Simulation summary

According to r²SCAN+U, nickel fluorosilicate (NiSiF6) [R-3] has an effective density of states in the valence band at 300 K of 5.4e+20 cm⁻³, a VB1–VB2 splitting in the spin channel of the VBM of 0.08 eV and an absolute energy difference between the majority- and minority-spin VBMs of 0.38 eV.
According to r²SCAN, ZnIrTaO6 [P42nm] has an average on-site plus induced spin moment μs per Ir of 1.82 Bohr magnetons.
At the r²SCAN level, Fe4Co3 [R-3m] shows a net magnetization of 2.39 μ_B/atom.
According to r²SCAN, VNi15Sn4 [P4/mmm] has a heat of formation of -0.15 eV atom⁻¹.
According to r²SCAN, YMg2ZrAu4 [P4/mmm] has a heat of formation of -0.73 eV atom⁻¹.
At the r²SCAN level, RhZn2 [Fddd] shows a Bader partial charge averaged over Rh sites of -0.65 e and a Bader partial charge averaged over Zn sites of 0.33 e.
At the r²SCAN level, Th2S3 [Pnma] shows a bulk modulus of 99 GPa.
According to r²SCAN+rVV10, TlAuBr2 [C2/m] has an energy above the convex hull of 82 meV/atom, a crystal binding energy relative to isolated atoms of 2.76 eV atom⁻¹, a density of 7.82 g/cm³ and a ΔHf (incl. SOC) of -0.417 eV atom⁻¹.
According to HSE06, Cs2NpSnS4 [P2/m] has a computed band-gap energy of 1.28 eV.
At the r²SCAN shifted to the HSE06 gap level, NaAg2Be2F7 [R32] shows a long-wavelength limit of the optical refractive index n∞ of 1.53, an ε∞ of 2.33, a refractive index at 589 nm of 1.54, a long-wavelength birefringence of 0.030, a 589 nm birefringence of 0.032 and an Abbe no. of 51.
According to r²SCAN+rVV10, LiPd2S3 [R-3m] has a Bader partial charge averaged over Li sites of 0.91 e, a Bader partial charge averaged over Pd sites of 0.33 e and a Bader partial charge averaged over S sites of -0.53 e.
According to r²SCAN+rVV10, (H3O)SO3F [Pnma] has a b-axis hole mass mh,b of 4.7 mₑ, a hole effective mass along c of 5.1 mₑ and a hole mass along the a-axis of 22 mₑ.
According to r²SCAN, Sr2RuZnN [P4/mmm] has a L* of 81, an a* (CIELAB colour) of -1, a CIELAB yellow-blue coordinate b* of -1 and a chroma C* of 1.
According to r²SCAN, Sc4GaAl3 [R-3m] has a bare Drude plasma energy of 3.66 eV, a position of the lowest plasmon resonance of 14.46 eV, a plasmonic FOM (−Re ε/Im ε) at 633 nm of 0.07, a solar absorptance of an opaque sample of 43 %, a visible transmittance T_vis at a film thickness of 10 nm of 18 % and a width of the photon-energy range with hyperbolic dispersion of 0.00 eV.
At the r²SCAN level, Cu3Ag [Pmma] shows a σ_abs/V for a small spherical nanoparticle in water at λ = 400–700 nm of 31 μm²/μm³ and a σ_abs/V for a small spherical nanoparticle in water at λ = 700–1350 nm of 0.78 μm²/μm³.
At the r²SCAN+rVV10 level, CaLa2I6 [C2/m] shows a Bader partial charge averaged over Ca sites of 1.51 e, a Bader partial charge averaged over La sites of 1.40 e and a Bader partial charge averaged over I sites of -0.72 e.
At the r²SCAN level, La4Rh6O19 [I23] shows a saturation magnetization of 0.26 T and a spin polarization at EF of -85 %.
According to r²SCAN, BaPd2O4 [I41/a] has an EFG tensor eigenvalue Vzz for Ba of 2.56 ×10²¹ V/m², a Ba-site field-gradient asymmetry parameter of 0.00, a modulus of the barium nuclear quadrupole coupling e²Qq/h of 14.6 MHz, a position of the highest-frequency peak in the barium NQR spectrum of 7.31 MHz, an EFG tensor eigenvalue Vzz for O of 6.88 ×10²¹ V/m² and an O-site field-gradient asymmetry parameter of 0.23.
According to HSE06, CaMo2O5(SeO3)2 [P-1] has a computed band-gap energy of 3.69 eV.
At the r²SCAN+rVV10 shifted to the HSE06 gap level, niobium oxide dibromide (NbOBr2) [C2] shows a long-wavelength limit of the optical refractive index n∞ of 2.38, an ε∞ of 5.64, a refractive index at 589 nm of 2.60, a long-wavelength birefringence of 0.405, a 589 nm birefringence of 0.649 and an E_onset (direct absorption, α = 1/μm) of 2.11 eV.
According to r²SCAN, LaIrAl [Pnma] has a PDOS(EF) of lanthanum 5d orbitals per eV per atom of La of 0.68, a PDOS(EF) of lanthanum 4f orbitals per eV per atom of La of 0.077, a PDOS(EF) of iridium 5d orbitals per eV per atom of Ir of 0.32 and a PDOS(EF) of aluminum 3p orbitals per eV per atom of Al of 0.45.
At the r²SCAN level, Sc2Rh5Sb [Pbam] shows an avg. Bader vol. (Sc) of 9.5 Å3, an avg. Bader vol. (Rh) of 17.6 Å3 and an avg. Bader vol. (Sb) of 17.4 Å3.
According to r²SCAN, ZrFeRhIn [F-43m] has a d(log moment)/d(log volume) of 1.02 and a modulus of hydrostatic compression of 146 GPa.
At the r²SCAN level, ZrNi2Cu [Pmmn] shows a real part of the dielectric function at 633 nm of 0.86 and an absorptive part ε2 of the complex permittivity for 633 nm light of 26.